Calculated properties

* Ag2BiTlSe4 [#12]: PET-OMat-S (machine-learned potential) lowest q = 0 optical phonon frequency ν_opt (minus sign if imaginary) 17.20 cm-1
* LiAg2BiSe4 [I-4]: PET-MAD-S 1.6 (machine-learned potential) lowest q = 0 optical phonon frequency ν_opt (minus sign if imaginary) 14.62 cm-1
* Sr4Zn [#139]: PET-OMAD-S (machine-learned potential) lowest q = 0 optical phonon frequency ν_opt (minus sign if imaginary) 42.47 cm-1
* Si3As4 [#215], [111] axis strained uniaxially by -1.5%: PET-MAD-S 1.6 (machine-learned potential) lowest q = 0 optical phonon frequency ν_opt (minus sign if imaginary) 96.77 cm-1
* Na2AgPd3Al4 [#115]: PET-OMAD-S (machine-learned potential) (remark: doubtful: it relaxed to a cell whose proportions differ from the given one's by over 8%) lowest q = 0 optical phonon frequency ν_opt (minus sign if imaginary) 49.83 cm-1
* Ta3GaC2 [P63/mmc]: PET-OMAD-S (machine-learned potential) lowest q = 0 optical phonon frequency ν_opt (minus sign if imaginary) 46.92 cm-1
* GeH3Cl [Cmc21], at 4 GPa: HSE06+D3 lowest q = 0 optical phonon frequency ν_opt (minus sign if imaginary) 66.49 cm-1
* Nb3W2 [#139]: HSE06 hybrid DFT lowest q = 0 optical phonon frequency ν_opt (minus sign if imaginary) 76.89 cm-1